Crystal  System  Method  Remark  Result
Si(001)–SiO$_2$ interface model 2  O atom (bonded to 2 Si at 1.57 to 1.81 Å with an angle of 158°; 2.2 Å from the defect's centre; 2.1 Å into the amorphous SiO2 from the interface) at interstitial H (charge -1; 3.8 Å into the amorphous SiO2 from the interface) in a stack  PBEsol ΔSCF on HSE06 geometries  atoms' shifts narrowly missed their lab check; one small model of the interface  core-level O 1s binding-energy shift (relative to the same atom without the defect) -2.53 eV; initial-state part of the O 1s shift (relative to the same atom without the defect) -2.26 eV; final-state (screening) part of the O 1s shift (relative to the same atom without the defect) -0.27 eV
a-InGaZnO (In:Ga:Zn = 2:1:2)  O atom (of those within 4 Å) whose 1s level changes most at an O vacancy holding two H (charge 0)  HSE06 ΔSCF on r²SCAN geometries  not checked against measurements; a learned potential made the glass; some sites include a lasting rearrangement of the glass  core-level O 1s binding-energy shift (relative to its element's mean in the defect-free film, mean over 4 sites) 0.00 eV; core-level O 1s binding-energy shift (relative to its element's mean in the defect-free film, lowest of 4 sites) -0.79 eV; core-level O 1s binding-energy shift (relative to its element's mean in the defect-free film, highest of 4 sites) 0.75 eV; scatter (1σ) of the core-level O 1s binding-energy shift (over 4 sites) 0.64 eV
clean (110)-oriented RuAl surface  O atom (bonded to 2 Al and 2 Ru of the surface; one of 2 alike) of reacted O2 (split into 2 × O (on Al and Ru)), θ = 1.00 nm⁻²  RPBE ΔSCF on r²SCAN+rVV10 geometries  not checked against measurements; other products may be lower  core-level O 1s binding-energy shift (relative to O bonded to 2 H in gaseous H2O, after adding the adsorbate-free surface's work function) -5.57 eV
clean (111) surface of rhodium  O atom (in MoO2; bonded to Mo, and to Rh of the surface) of the adsorbed product of the step MoO2Cl* → MoO2* + Cl* (earlier: MoO2Cl2 dissociates at its bond to Cl), θ = 1.01 nm⁻²  PBEsol ΔSCF on r²SCAN+rVV10 geometries  not checked against measurements; the product may have lower forms  core-level O 1s binding-energy shift (relative to O bonded to Mo in gaseous MoO2Cl2, after adding the adsorbate-free surface's work function) -3.51 eV